DFT results

r2SCAN meta-GGA predicts that the (001) surface of monoclinic Zr2CoGe [P2_1/m, #11] (20.6 Å slab) has a work function of 2.86 eV.
TASK gives the (010) surface of orthorhombic Mg2Y3Au3In [Amm2, #38] (19.5 Å slab) a work function of 3.17 eV.